DFT results

| crystal | symmetry | system | functional | remark | result | measured |
|---|---|---|---|---|---|---|
| Pd11Au2Hg2InSb2 | Cmmm, #65 | - | DFT (r2SCAN) | - | density 12.85 g/cm³; energy above competing phases 52 meV/atom; cohesive energy 3.67 eV/atom; states at Fermi level 0.27 per eV per atom | - |
| CaTbGaTe4 | Pnma, #62 | (011) facet | r2SCAN+rVV10 | - | surface energy 0.52 J/m² | - |
| Zr2AgZn | Fm-3m | - | DFT (r2SCAN) | - | bulk modulus 111 GPa | - |
| NaLi3TiTeSe3 | P21, #4 | (10-1) facet | r2SCAN+rVV10 | - | surface energy 0.31 J/m² | - |
| VSiO3 | C2/c, #15 | - | r2SCAN+U | - | shear modulus 79 GPa; Young's modulus 202 GPa | - |
| LiRuAl2 | Fm-3m | (111) surface | DFT (r2SCAN) | - | work function 3.47 eV | - |
| Nb4MoGe5Sb5 | P4/nmm, #129 | - | DFT (r2SCAN) | - | volume 18.9 Å³ per atom | - |
| RaCd30S31 | R-3, #148 | - | DFT-PBEsol | - | volume 20.1 Å³ per atom | - |
| Th2GeC | R-3m, #166 | - | r2SCAN+rVV10 | - | volume 23.2 Å³ per atom | - |
| Hf17Te18 | P4mm, #99 | - | r2SCAN+D3 | - | density 9.92 g/cm³; energy above competing phases 16 meV/atom; states at Fermi level 0.33 per eV per atom | - |
| TlRaBiTeO6 | F-43m, #216 | - | G0W0 with spin-orbit coupling | - | calculated band gap 2.65 eV | - |
| Nd2Se3 | Pnma, #62 | - | HSE06+D3 | 4f levels left out | calculated least direct gap 0.97 eV; calculated band gap with spin-orbit coupling 0.81 eV | Nd2Se3 (I-43d): band gap = 1.6 eV |
| Be3AlN3 | R3m, #160 | - | DFT (r2SCAN) | - | volume 7.9 Å³ per atom | - |
| AgHg2BS4 | I-42m, #121 | (001) facet | DFT (r2SCAN) | - | surface energy 0.23 J/m² | - |
| PdAu3Re4N8 | P63/mmc | rich: N | DFT-PBEsol | - | surface energy of the lowest termination of the easiest face at the N-rich limit 1.23 J/m²; work function of the lowest termination of the easiest face at the N-rich limit 7.18 eV | - |
| TiSe3 | P21/m, #11 | - | rev-vdW-DF2 | - | formation energy -0.86 eV per atom | - |
| Ti5N6 | Cmmm, #65 | - | DFT (r2SCAN) | - | density 4.89 g/cm³; energy above competing phases 52 meV/atom; cohesive energy 6.50 eV/atom; states at Fermi level 0.23 per eV per atom | - |
| CaAg2SnO4 | C2/c | Pd on Ag's site | r2SCAN+rVV10, against HSE06's band edges | - | defect's donor level, below the conduction-band bottom 1.68 eV; defect's acceptor level, above the valence-band top 1.81 eV; defect's deepest level, from the nearer band edge 0.66 eV; peak energy of the acceptor's emission 1.48 eV; defect's classical barrier to capture 2.67 eV | - |
| Sc2S3 | C2/m, #12 | - | r2SCAN+D4 | - | magnetic moment 0.00 μB per atom | - |
| ordered Mg0.75Cd0.25Te | P-4m2, #115 | (114) facet | DFT (r2SCAN) | - | ionization energy 5.93 eV | - |
| Ba3PbSn4O12 | P4mm, #99 | - | DFT (LDA) | - | shear modulus 96 GPa; Young's modulus 239 GPa | - |
| Hf2Bi | P63/mmc | (0001) surface | DFT-PBEsol | - | work function 4.70 eV | - |
| As2Te2Se | R-3m | - | optB86b-vdW | - | volume 26.6 Å³ per atom | - |
| FeOF | Pnma, #62 | - | r2SCAN+U | - | volume 11.5 Å³ per atom | - |
| Rb2HfGeO5 | Cmcm, #63 | - | DFT (r2SCAN) | - | volume 15.1 Å³ per atom | - |
| BiSc2O3F3 | P31m | - | r2SCAN+rVV10 | - | volume 14.1 Å³ per atom | - |
| B2S3 | Cc, #9 | - | DFT (r2SCAN) | - | magnetic moment 0.00 μB per atom | - |
| TaMoSe | P4/nmm | - | r2SCAN+rVV10 | - | magnetic moment 0.00 μB per atom | - |
| Zr4PbO2 | P63/mmc, #194 | (10-12) facet | DFT (r2SCAN) | perhaps lowered by a distortion | surface energy 1.25 J/m² | - |
| GaNb5O12 | P-1, #2 | - | DFT (r2SCAN) | - | magnetic moment 0.00 μB per atom | - |
| CaPbS2 | P4/mmm, #123 | neutral missing Pb atom | r2SCAN+rVV10 | - | change of the net moment by a vacancy 0.00 μB | - |
| Ba2CdS2F2 | P42/nmc, #137 | (111) facet | DFT (r2SCAN) | - | surface energy 0.54 J/m² | - |